DFT results

SrPtH4 (Immm), (001) surface, 7.0 Å film by WC -> CBM depth below vacuum 4.1 eV
Ag7Al (C2/m), neutral Al-on-Ag antisite (next to 12 Ag), 32-atom cell by DFT-HSE06 -> electronic density of states near the Fermi level (within about 0.4 eV) 0.253 states/eV per atom
hexagonal Ag1 Eu1 P1 (P63/mmc, hexagonal), Sb atom occupying a P lattice site (SbP), substituted fraction x = 1/8 by DFT-r2SCAN -> electronic density of states near the Fermi level (within about 0.4 eV) 1.931 states/eV per atom, spin polarization near the Fermi level 99.08 %, net spin magnetization integrated over the cell 56 Bohr magnetons, largest local magnetic moment (spin contribution) 6.910 Bohr magnetons
monoclinic Co2 Ni8 Pt1 (C2/m, monoclinic), (1 0 0) surface, t_film = 6.1 Å by DFT-HSE06 -> calculated VBM–CBM gap 0.0 eV
monoclinic Cd1 O3 Sn1 Zn1 (P21/m, monoclinic), (0 1 0) surface, t_film = 8.8 Å by HISS -> calculated VBM–CBM gap 2.3 eV
monoclinic Au1 Pd4 Sn1 (C2/m, monoclinic), (1 1 0) surface, t_film = 7.1 Å by r2SCAN+D3(BJ)+SOC -> γ_surf 1.9 J/m^2
orthorhombic Al1 In2 N6 Sc3 (Amm2, orthorhombic) by rev-vdW-DF2 -> calculated largest eigenvalue gap in the neighborhood of the Fermi level 0.835 eV, calculated E_LUMO − E_HOMO 0.835 eV
rhombohedral Ni3 Si8 Ti1 (R-3m, rhombohedral), Pd atom occupying a Ni lattice site (PdNi) (site 2 of 2), substituted fraction x = 1/12 by DFT-HSE06 -> substitution energy 0.7 eV
hexagonal Pd3 Pt3 Ti2 (P63/mmc, hexagonal), neutral Pt antisite on the Pd site (PtPd), 48-atom supercell by DFT-HSE06 -> electronic density of states near the Fermi level (within about 0.4 eV) 0.194 states/eV per atom
orthorhombic C2 Tc1 U1 (Pnma, orthorhombic) by TM -> electronic density of states near the Fermi level (within about 0.4 eV) 1.221 states/eV per atom
Ti2InGa (P4/mmm), Hf substituting for Ti, 1 in 16 by PET-OMat-S (machine-learned potential) -> substitution energy 0.1 eV
La8Ge5Sn (I-4), neutral Ge interstitial, 28-atom cell, from the pure elements by DFT-PBEsol -> E_f 0.5 eV